{"formula": "cyclo[C(C(C)(CH3))CHCC(C)CHCH]* + O* → cyclo[C(C(C)(CH2))CHCC(C)CHCH]* + OH* on Ru(10-11)", "xc": "optB88-vdW//rev-vdW-DF2", "remark": "not checked against measurements", "reaction energy E_rxn, non-interacting separate adsorbates [eV]": 0.71}
{"formula": "Mo(110) + (2×1)-O(3-fold hollow) at θ = 1/2", "case": "reaction BuSH → SBu* + H* (by S-H scission, with the H going to the surface's O; BuSH = butanethiol), 1.12 nm² cell", "xc": "rev-vdW-DF2//r2SCAN+rVV10", "remark": "not checked against measurements", "reaction energy from the separated reactants to the adsorbed products [eV]": -1.60}